Simulation summary

Q: What does DD-r2SCANH give for Cl_F (site 1 of 3) in Au2MgF8 (C2/m) (1 in 24)?
A: The theoretical largest energy gap near the Fermi level is 5.682 eV and the theoretical HOMO-LUMO gap is 5.682 eV.

Task: estimate the HSE12s result for GaInAg2Y4 (R-3m).
Answer: D(E) averaged from about 0.4 eV below to about 0.4 eV above EF 0.536 states/eV per atom

Task: estimate the HISS result for MoSi2-type AlCr2.
Answer: D(E) averaged from about 0.4 eV below to about 0.4 eV above EF 0.397 states/eV per atom

Q: What does HSE06 give for Co4Sc3YMg6 (Cm)?
A: The formation enthalpy is 0.03 eV/atom.